First-principles data

compound  functional  ΔEf^RPA [eV per atom]  E_coh (RPA) [eV per atom]  experimental value
rock-salt SrTe  the RPA on formation and cohesion (on r²SCAN's orbitals)  -2.02  3.90  cohesive energy 165 kcal/mol